Simulation summary

PBEsol on r²SCAN geometries gives interstitially incorporated Sn in amorphous ZrO2 (in charge state +1, E_F = (E_VBM + E_CBM)/2, averaged over the most favourable site per cell) (remark: not checked against measurements; a learned potential made the glass; charge or spin leaves the guest in some cells) a solution energy referenced to bulk Sn of 1.15 eV and a solution energy relative to a free Sn atom of -2.41 eV.

rev-vdW-DF2 predicts that SiHCl3 on Si-terminated TaSi2(10-12) with 3.9 preadsorbed N(CH3)2 per nm² (surface cell area 1.53 nm²) (remark: this method missed its lab check on clean surfaces; an adsorbed state may be short-lived) has a change in adsorbate binding energy from the clean surface (positive = weakened, negative = strengthened) of 0.06 eV.

r²SCAN+rVV10 + harmonic transition-state theory on rescaled rev-vdW-DF2 geometries and vibrations gives F out-diffusion at the Al/Ir-terminated IrAl(110) surface (F_sub → F_ads between lowest-energy sites, starting depth ≤ 2.15 Å, weakest-bound of 3 adatoms per cell (5.9 nm⁻²), the rest coadsorbed) (remark: not checked against measurements; a whole plane shifted sideways, so it may depend on the slab's size; the saddle leads to a state with another adatom moved) a rate constant at 200 °C expressed as log₁₀(k/s⁻¹) of 12.1, a rate constant at 300 °C expressed as log₁₀(k/s⁻¹) of 12.3 and a rate constant at 400 °C expressed as log₁₀(k/s⁻¹) of 12.4.

r²SCAN+rVV10//rev-vdW-DF2 predicts that the Zn(C2H5)F adsorbate on Pt(111) (remark: the same calculation in rev-vdW-DF2 missed its lab check on binding energies) has an adsorption free energy in the harmonic approximation at 200 °C and 10 Pa of -0.39 eV, an adsorption free energy in the harmonic approximation at 300 °C and 10 Pa of -0.15 eV and an adsorption free energy in the harmonic approximation at 400 °C and 10 Pa of 0.09 eV.

r²SCAN-D4/SMD//B3LYP-D4 with 12 explicit outer waters gives the aqueous equilibrium [Fe(H2O)6]³⁺ + C6H12NO4⁻ ⇌ [Fe(C6H12NO4)(H2O)2]²⁺ + 4 H2O (ligand, in any protonation state: bicinate) (remark: the same calculation in ωB97M-V/SMD missed its lab check; the method's mean absolute error on like measurements is 2.9 log units) a log10 of the complex formation constant at 25 °C of 13.5.

ωB97M-V//ωB97X-D3(BJ) gives the gas-phase silylation MoH2(EtCp)2 + SiH4 → MoH(EtCp)2(SiH3) + H2 (remark: not checked against measurements) a heat of reaction ΔH at 298 K of -31.2 kJ mol⁻¹, a ΔG of reaction at 100 °C and 1 bar of -17.2 kJ mol⁻¹, a ΔG of reaction at 200 °C and 1 bar of -13.9 kJ mol⁻¹, a ΔG of reaction at 300 °C and 1 bar of -11.0 kJ mol⁻¹ and a ΔG of reaction at 400 °C and 1 bar of -8.3 kJ mol⁻¹.

r2SCAN gives an In atom (bonded to 6 O at 2.08 to 2.40 Å) in amorphous phase of In-Ga-Zn-O with 2:3:1 cation stoichiometry (sample 7, generated by quenching, no defect introduced) (remark: such values missed their lab check, which had only other elements; a learned potential made the glass) an indium-115 quadrupolar coupling C_Q of 190 MHz and an EFG tensor asymmetry of 0.80.

a mean-field microkinetic model on rev-vdW-DF2 (worse than guessing on published processes) predicts that AB-type thermal ALD of CoSi2 (A = Co(TMEDA)Cl2, B = Si3H8) on the Co,Si-terminated CoSi2(110) surface (doses: 10 Pa for 2 s then 100 Pa for 10 s, with 5 s purges, tmeda: tetramethylethylenediamine) (remark: this model missed its lab check; growth from the precursor alone may be false; the model has no sink for the precursor's carbon, so any that stays limits growth; some by-products' volatility is assumed; saturation is unsure, as dense layers rebuild the surface; self-limited growth, with solid C favoured; the amount may depend on the film's assumed reach) has a net per-cycle Co growth at 300 °C of 18 atoms/nm², a net per-cycle Si growth at 300 °C of 36 atoms/nm², a net per-cycle Co growth at 400 °C of 19 atoms/nm² and a net per-cycle Si growth at 400 °C of 39 atoms/nm².

r²SCAN+rVV10 gives the ligand transfer Cl* + Sn(acac)2 → acac* + SnCl(acac), which hands acac to a top La atom (originally bonded to 8 Cl) on (10-10)-oriented LaCl3 surface (1.96 nm² surface cell) (remark: this method missed its lab check on barriers; a more strongly bound state lies off this path) an overall activation energy with desorption included, taken as the largest climb from any state to a later one of 0.84 eV.

G0W0@ωB97X-D3(BJ)//ωB97X-D3(BJ) gives gaseous B(NMe2)2 (name: bis(dimethylamido)boron) (remark: not checked against measurements) a binding energy of occupied level 13, counted from the highest, with levels of like energy grouped of 17.2 eV, a binding energy of occupied level 14, counted from the highest, with levels of like energy grouped of 20.5 eV, a binding energy of occupied level 15, counted from the highest, with levels of like energy grouped of 21.2 eV, a binding energy of occupied level 16, counted from the highest, with levels of like energy grouped of 21.3 eV, a binding energy of occupied level 17, counted from the highest, with levels of like energy grouped of 23.0 eV and a binding energy of occupied level 18, counted from the highest, with levels of like energy grouped of 27.8 eV.

HSE06 gives oxygen interstitial close to the amorphous HfO2/amorphous Al2O3 interface (interface 2, depth 4.4 Å into a-HfO2, CN(Hf) = 1 and CN(O) = 2 for charge +2, CN(Hf) = 3 for charge -2) (remark: one site in one model; not converged with the cell's size; this method missed its lab check) an effective correlation energy U (negative for negative-U behavior), charge state 0 of 1.19 eV and an effective correlation energy U (negative for negative-U behavior), charge state -1 of -1.26 eV.

harmonic transition-state theory on r²SCAN+rVV10//rev-vdW-DF2 gives the reaction IrO(MeCp)* → IrO* + (MeCp)* on Ir(111) (remark: the same calculation in rev-vdW-DF2 missed its lab check on barriers; an adsorbate's ring lies on the surface, and has nearly left its metal; the path may rise further; only an estimate, as no saddle converged) a log₁₀ of the forward rate constant k_f (s⁻¹) at 200 °C of 2.6, a log₁₀ of the forward rate constant k_f (s⁻¹) at 300 °C of 4.7 and a log₁₀ of the forward rate constant k_f (s⁻¹) at 400 °C of 6.1.

PBEsol ΔSCF on r²SCAN+rVV10 geometries gives a C atom (in C10H8Mg; bonded to H and 2 C, and to 3 Ta of the surface) of reacted MgCp2 (split into C10H8Mg (on Ta) and 2 × H (on Ta)) on Ta(110) (clean surface) (at a coverage of 0.81/nm²) (remark: not checked against measurements; other products may be lower) a core-level C 1s binding-energy shift (relative to C bonded to H, 2 C and Mg in gaseous MgCp2, after adding the adsorbate-free surface's work function) of -0.39 eV.

r²SCAN on r²SCAN+rVV10 geometries gives HfS2 (P-3m1) with Br replacing 2.08% of the S atoms, i.e. 6.2×10²⁰ Br atoms per cm³ (layered crystal in bulk form, neutral dopant superlattice, r2SCAN+rVV10 cell parameters of the undoped host, SOC excluded) (remark: the same calculation in HSE06 missed its lab check) a calculated change in E_g on adding as many electrons to the undoped host in jellium of 0.011 eV, an electron optical effective mass (undoped host, same electron concentration, jellium background) of 0.697 m_0 and an unscreened free-carrier plasma energy of the undoped crystal with as many electrons and a uniform neutralising background of 1.11 eV.

rev-vdW-DF2 predicts that the reaction Ni(CH2CHCH2)2(g) → Ni(s) + 4/3 CH3CHCH2(g) + C2H2(g) (remark: this method missed its lab check, putting depositions too far uphill) has a reaction energy (electronic) of 0.97 eV, a reaction free energy at 200 °C with each gas at 1 bar of -0.19 eV, a reaction free energy at 300 °C with each gas at 1 bar of -0.42 eV and a reaction free energy at 400 °C with each gas at 1 bar of -0.64 eV.

r²SCAN on r²SCAN+rVV10 geometries gives the reaction Si-O + H2 → Si-H + H-O of one molecule with one Si-O bond in amorphous SiO2 (densified) (average of 3 typical bonds) (remark: the same calculation in r2SCAN+rVV10 missed its lab check on reaction energies; the glass is a bond-switching model) a net reaction energy E_rxn (reference: molecule in vacuum and empty glass matrix, negative values favorable) of 1.98 eV.

DD-PBE0 predicts that interstitial H in amorphous In-Sn oxide (In:Sn = 9:1) (Fermi level at the conduction band minimum, against ½H2) (remark: a learned potential made the glass; not checked against measurements; some of its traps are shallow in r2SCAN, and may ionise in a larger cell) has a std. dev. of formation energy over sites, q = -1 of 0.55 eV.

r²SCAN+rVV10//rev-vdW-DF2 predicts that the reaction Sc(acac)3(g) + SiH3N(CH3)2(g) → ScSi(s) + 9/4 CH3C(O)CHCCH2(g) + CH3NCH2(g) + 15/4 CO(g) + 23/4 H2(g) (acac: acetylacetonate) (remark: this method missed its lab check, putting depositions too far uphill) has a reaction energy (electronic) of 17.58 eV, a reaction free energy at 200 °C with each gas at 1 bar of 8.52 eV, a reaction free energy at 300 °C with each gas at 1 bar of 6.94 eV and a reaction free energy at 400 °C with each gas at 1 bar of 5.36 eV.

RPBE//rev-vdW-DF2 gives the step SiH2Cl2* → SiHCl2* + H* on EtCp-precovered CoSi(100) (Co/Si termination, 1.9 EtCp nm⁻²) (surface cell area 1.56 nm²) (remark: the clean surface's value is doubtful; the clean surface's cell may differ in width) an E_TS(covered) − E_TS(clean), both relative to the gas phase of 0.17 eV.

rev-vdW-DF2 gives an ordered monolayer of the sulfonic acid C10H5F17O3S (R-SO3H → RSO3* + H*, R = 1H,1H,2H,2H-perfluorodecyl, H* on a surface anion) on bare (001) surface of the monoclinic polymorph of HfO2 (grafting density 3.79 molecules/nm², 1 per simulation cell) (remark: not checked against measurements; the surface may rebuild to a lower form) a per-molecule reaction energy ΔE_r (from the uncoated surface and gaseous reactant, ΔE_r < 0 favorable) of -3.56 eV and a ΔE_rxn per unit area (vs uncoated surface + gas, negative if exothermic) of -13.5 eV/nm².

r²SCAN+rVV10 predicts that one F atom on isolated single-layer h-BN with a tetravacancy of one N and its three neighbours, functionalized with 6 H atoms, one on each rim atom (remark: not checked against measurements; roughly relaxed, and needn't be a minimum or a saddle) has an energy at the narrowest point of the widest pore, relative to the free atom of -1.85 eV.

HSE06 on r²SCAN geometries gives an O atom (bonded to 3 Ga at 1.81 to 2.03 Å) in amorphous indium gallium oxide with an atomic In:Ga ratio of 1:5 (sample 5, generated by quenching, no defect introduced) (remark: such values missed their lab check; a learned potential made the glass) a ¹⁷O quadrupolar coupling constant C_Q of 4.81 MHz.

CCSD(T)//ωB97X-D3(BJ) gives the gas-phase protolysis HfCl4 + (CH3)2NNH2 → Hf(CH3N(CH3)NH)Cl3 + HCl (remark: the same calculation in ωB97M-V missed its lab check on transition metals' reaction enthalpies) a heat of reaction ΔH at 298 K of 0.1 kJ mol⁻¹.

TASK gives a regular Ge-Ge bond with an added O atom near the nitrided GeO2/Ge(001) interface (in the germanium, 1.1 Å away from interface 2) (remark: one site in one model; shallow levels aren't counted; the defect moves or rebonds away from this site) a stable charge q for E_V ≤ E_F ≤ E_C of Ge of 0.00 e.

r²SCAN-D4/SMD//B3LYP-D4 predicts that the aqueous cleavage of the Si-O bond of SiF3-OSiH3 (a cluster model of SiO2) by H3PO4 (1 further explicit water, etchant at 1 mol/L, associative path) (remark: this method missed its lab check) has a ΔG‡ at 25 °C (maximum rise in G from the reactants or any prior minimum) of 55.6 kJ mol⁻¹ and a log10 of the reaction rate per bond in 1/s from the Eyring equation at 25 °C with 1 M etchant of 3.1.

r2SCAN gives a Zn atom (bonded to 4 O and 1 H; to 5 O without the defect; 2.11 Å from the defect) at an O vacancy holding one H (charge +1; as H on metal; the missing O was bonded to 2 Ga and 1 Zn; nearest metals Ga at 1.6 Å, Zn at 2.3 Å, Ga at 2.8 Å, Ga at 2.8 Å and Ga at 3.2 Å) in amorphous gallium zinc oxide with an atomic Ga:Zn ratio of 5:1 (remark: not checked against measurements; a learned potential made the glass; without the cell's charged background, about 0.2 eV higher per unit of positive charge; with the core hole its sign may differ) a ΔE_B(Zn 1s, initial state) with respect to the pristine-film Zn average of 0.35 eV and an initial-state ΔBE(Zn 1s) vs. the same atom without the defect of 0.56 eV.

HSE06 predicts that the Ga–vacancy complex (Ga_Al–V_N) in wurtzite aluminum nitride (P6_3mc) (charge 0, spin 1/2, about C1 symmetry, nucleus: N with 4 Al at 1.87 to 1.89 Å, 4.44 Å from the atom with the most spin) has a principal component of A(¹⁴N) with the smallest absolute value of 15.6 MHz, a ¹⁴N A-tensor eigenvalue of intermediate magnitude of 15.7 MHz, a ¹⁴N HFC tensor principal value of greatest magnitude of 21.2 MHz and a core-polarization contribution to the ¹⁴N isotropic hyperfine coupling constant of -1.44 MHz.

PBEsol on r²SCAN+rVV10 geometries predicts that perovskite (BaTiO3)_8 containing 6 Ba-site Sr and 6 Ti-site Zr (unstressed Cc phase, one quasi-random configuration, a ≤ b ≤ c in the pseudocubic frame) (remark: not checked against measurements) has a mean Ba Born charge Z* parallel to a of 2.68 e, a mean Born effective charge Z*_bb of Ba of 2.68 e, a Born effective charge along c averaged over all Ba ions of 2.72 e, a mean Sr Born charge Z* parallel to a of 2.56 e, a mean Born effective charge Z*_bb of Sr of 2.56 e and a Born effective charge along c averaged over all Sr ions of 2.53 e.

r²SCAN+rVV10 predicts that the reaction Mg-O + HF → Mg-F + H-O of one molecule with one Mg-O bond in amorphous-phase MgAl2O4 (one representative 2.32 Å Mg–O bond, attacked Mg bonded to 6 O, leaving O bonded to 2 Al and 2 Mg at 84°, 91° and 134° to the bond, product state) (remark: a learned potential made the glass; other bonds change too; the molecule falls apart with no barrier) has a Mg(attacked)–O(leaving) distance of 3.06 angstrom, a Mg–F_mol distance at the attacked Mg of 2.18 angstrom, a r(F_mol···H_transferred) of 3.19 angstrom and a d(O_leaving–H_transferred) of 1.00 angstrom.

rev-vdW-DF2 predicts that outward diffusion of F at the W(110) surface (the most weakly bound atom of an adsorbed layer of 10.5 F atoms/nm² (6 per cell), with the others left on the surface, from its most stable site 2.15 to 4.3 Å deep to that up to 2.15 Å deep) (remark: not checked against measurements; the saddle leads to a state with another adatom moved; not the effective barrier, as the route passes a lower minimum that would trap the atom) has an E_TS − E_IS without zero-point energy of 0.74 eV.

r²SCAN-D4/SMD//B3LYP-D4 with no outer waters gives the aqueous conversion of [Ba(C2O4)(H2O)8] (tricapped trigonal prismatic, singlet, ligand bound by 1 carboxyl O) to [Ba(C2O4)(H2O)7] (dodecahedral, singlet, ligand bound by 1 carboxyl O) (balanced by liquid water; ligand, in any protonation state: oxalate) (remark: not checked against measurements) a standard Gibbs free energy change at 25 °C of -7.8 kJ mol⁻¹.

transition-state theory with Eckart tunneling on CCSD(T)//ωB97X-D3(BJ) gives the gas-phase formation of Ta(HCOO)(CH3)3Cl and HCl from Ta(CH3)3Cl2 and HCOOH by protonolysis (remark: the same calculation in ωB97M-V missed its lab check on rates; its basis overbinds saddles with such heavy atoms, so the barrier is probably too low) a log10 k_HPL at 100 °C (k in cm³/molecule/s) of -15.7, a log10 k_HPL at 200 °C (k in cm³/molecule/s) of -15.5, a log10 k_HPL at 300 °C (k in cm³/molecule/s) of -15.4 and a log10 k_HPL at 400 °C (k in cm³/molecule/s) of -15.2.